LDA run on layered hexagonal (held flat) Al0.75Sc0.25N with Si on 6.25% of the cation sites and compensating vacancies on 2.08% of the cation sites, clamped to the wurtzite phase's (0001) plane at +1% biaxial strain, one quasi-random Al32Sc12Si3N48 cell (remark: not checked against measurements) finished: film energy relative to the wurtzite-type film = 181.4 meV per formula unit
r²SCAN run on Zn/Hf co-substituted AlN in the layered hexagonal phase, kept flat, with cation-site fractions of 8.33% and 8.33%, respectively, clamped to the wurtzite phase's (0001) plane at +3% biaxial strain, one quasi-random Al40Zn4Hf4N48 cell (remark: not checked against measurements) finished: film energy relative to the wurtzite-type film = 177.5 meV per formula unit